crystal & space group & case & theory & surface energy [J/m2] \\
\hline
cubic Fe$_{2}$ScV & Fm$\bar{3}$m & (1 1 0) surface plane & r²SCAN & 1.7 \\
tetragonal CaO$_{4}$Re & I4$_{1}$/amd & (1 1 0) surface plane & r²SCAN & 0.4 \\